Calculated properties

NiMn2S3 [No. 182] was studied in r2SCAN+rVV10, where its mass density equals 4.57 g/cm^3, its energy above the convex hull of competing phases equals 59 meV atom⁻¹ and its E_coh equals 4.35 eV/atom.
Within HSE06 hybrid DFT, La3LuO4Br4 [No. 99] is found to have a volume of 23.4 A^3/atom.